Calculated properties

HSE06 predicts that Hf substituting for Ba (14-fold site) in Ba5Ga5Sn [P-6m2] (1 in 15) has a ΔE_sub of 2.02 eV.
r2SCAN gives the (110) surface of Ir2PtNiAl4 [P4mm] (6.2 Å film) a surface energy per unit area of 1.86 J/m².